Calculated properties

BiSeCl in Pnma, no. 62 was studied in WC, where its CBM effective mass equals 0.36 m_0.